DFT results

* Ga<sub>4</sub>Pt<sub>13</sub>Y<sub>6</sub> in Im-3m, Ni atom occupying a Pt lattice site (next to 6 Y), 1 in 26: r²SCAN+rVV10 DOS near E<sub>F</sub> (about ±0.4 eV) 0.363 states/eV per atom
* S<sub>5</sub>Se<sub>3</sub>Sn<sub>3</sub>Ti in Pm: r²SCAN+D3(BJ) formation energy per atom -0.73 eV/atom